Computed values

crystal & space group & case & theory & result \\
\hline
SnSi₂O₆ & No. 21 & - & PBE+D3 & calculated smallest direct gap 3.345 eV \\
Tl₂ZnCl₄ (thallium zinc chloride) & No. 4 & at the lattice parameters of Tl₂ZnBr₄ & GGA-PBE & mean distance to the nearest neighbour 2.539 Å; mean distance from the Cl site to its first shell of neighbours 2.301 Å \\
BaMg₂P₂ (barium magnesium phosphide) & No. 164 & - & WC & hole mass (harmonic mean over directions) 0.325 m_e \\
GaAlSe₃ (gallium aluminum selenide) & No. 8 & - & GGA-PBEsol & electron effective mass 0.17 electron masses \\
rock salt GeTe & - & - & WC & calculated smallest direct gap 0.312 eV \\
Zn₅Cd₅S₂Te₈ & No. 8 & -1% equibiaxial strain in (100) & GGA-PBEsol & volume 28.7 Å³ per atom \\
ZrNb2Mo3Co7 & R3m & - & GGA-PBEsol & volume 12.9 Å³ per atom \\
SnMg₄SiO₈ & No. 216 & - & r2SCAN meta-GGA & lattice constant a 8.345 Å; density 4.252 g/cm³; mean distance to the nearest neighbour 1.867 Å \\